Formula; Symmetry; Theory; Remark; Result
YBi2S4Cl; C2/m; r2SCAN+rVV10; -; "calculated min. direct gap 2.26 eV; calculated band gap with SOC 1.54 eV"
Cs3TcF7; P4/mbm; DFT-HSE06; -; calculated min. direct gap 4.95 eV
Sr(AsF6)2; I-42d; DFT-HSE06; -; "calculated min. direct gap 8.26 eV; calculated band gap with SOC 8.26 eV"
Cs2GeH4; P21/m; DFT-HSE06; -; "calculated min. direct gap 3.07 eV; calculated band gap with SOC 3.03 eV"
YHfIrO6; P-31c; DFT-HSE06; -; calculated min. direct gap 1.53 eV
C14H16O; P-1; DFT-HSE06; -; "calculated min. direct gap 4.36 eV; calculated band gap with SOC 4.36 eV"
Ca3Er2PuN6; C2/m; DFT-HSE06; 4f levels left out; calculated min. direct gap 1.76 eV
Na3GaCr3O8; R-3m; DFT-HSE06; -; calculated min. direct gap 0.83 eV
KCoZnH6; P312; DFT-HSE06; -; "calculated min. direct gap 4.14 eV; calculated band gap with SOC 3.20 eV"
Pb2Cu10O4(SeO3)4Cl7; Cm; DFT-HSE06; -; "calculated min. direct gap 2.78 eV; calculated band gap with SOC 2.58 eV"
Tl4ZrS4; P-1; DFT-HSE06; -; "calculated min. direct gap 2.13 eV; calculated band gap with SOC 1.97 eV; calculated lowest direct bandgap including spin-orbit interaction 2.01 eV"
Cs2LiVSe4; Fddd; DFT-HSE06; -; "calculated min. direct gap 2.03 eV; calculated band gap with SOC 2.02 eV"
Ba3La2UAs6; C2/m; DFT-HSE06; -; "calculated min. direct gap 1.10 eV; calculated band gap with SOC 0.98 eV; calculated lowest direct bandgap including spin-orbit interaction 1.09 eV"
RbInSnBr6; P312; DFT-HSE06; -; "calculated min. direct gap 3.16 eV; calculated band gap with SOC 2.73 eV; calculated lowest direct bandgap including spin-orbit interaction 3.12 eV"
C14H10ClN3S; P-1; DFT-HSE06; -; "calculated min. direct gap 4.05 eV; calculated band gap with SOC 4.05 eV"
NaMgUCl6; P-31c; DFT-HSE06; -; calculated min. direct gap 3.27 eV
Rb2Na5O2Cl3; I4/mmm; DFT-r2SCAN; -; calculated min. direct gap 2.47 eV
NaMgInBr6; P-31c; DFT-HSE06; -; "calculated min. direct gap 3.87 eV; calculated band gap with SOC 3.79 eV"
KMoO2F3; Imma; DFT-HSE06; -; "calculated min. direct gap 5.16 eV; calculated band gap with SOC 5.14 eV"
K2CaZn2O4; C2/m; DFT-HSE06; -; "calculated min. direct gap 3.53 eV; calculated band gap with SOC 3.51 eV"
C12H17N4O6P; Pmn21; DFT-HSE06; -; "calculated min. direct gap 4.09 eV; calculated band gap with SOC 4.09 eV"
Ag3In3SnS8; R-3m; DFT-HSE06; -; "calculated min. direct gap 0.95 eV; calculated band gap with SOC 0.94 eV; calculated lowest direct bandgap including spin-orbit interaction 0.94 eV"
Ag2SiTe3; Cc; DFT-HSE06; -; "calculated min. direct gap 1.11 eV; calculated band gap with SOC 0.93 eV; calculated lowest direct bandgap including spin-orbit interaction 0.93 eV"
Na2CaZrSi2O7F2; P21/c; DFT-HSE06; -; "calculated min. direct gap 6.80 eV; calculated band gap with SOC 6.73 eV"